Calculated properties

DFT-r2SCAN gives La₂Ru (Pnma) a magnetic moment per atom of 0.0 μB/atom.

DFT-r2SCAN gives Cu₂HfIn (P6₃/mmc) a magnetic moment per atom of 0.0 μB/atom.

DFT-r2SCAN gives KAg₂SbS₄ (I4̄2m) a magnetic moment per atom of 0.0 μB/atom.

DFT-HSE06 gives ordered CuAlTe₁.₅S₀.₅ (C2) a magnetic moment per atom of 0.0 μB/atom.

DFT-r2SCAN predicts that SrAu6 (I4/mmm) has a magnetic moment per atom of 0.0 μB/atom.

DFT-r2SCAN predicts that Pd4Au3In (I4/mmm) has a magnetic moment per atom of 0.0 μB/atom.

DFT-r2SCAN gives MgPd₅Hg₂ (Cmmm) a magnetic moment per atom of 0.0 μB/atom.

DFT-r2SCAN predicts that Ti₃Zn₂Ga (Cmmm) has a magnetic moment per atom of 0.0 μB/atom.

DFT-r2SCAN gives zircon-type praseodymium orthovanadate (remark: 4f moments left out) a magnetic moment per atom of 0.0 μB/atom.

r2SCAN+U gives nickel(III) oxide (R3̄c) a magnetic moment per atom of 0.4 μB/atom.

DFT-r2SCAN gives Pb3TiO5 (P21) a magnetic moment per atom of 0.0 μB/atom.

rev-vdW-DF2 predicts that zirconium molybdate (C2/m) has a magnetic moment per atom of 0.0 μB/atom.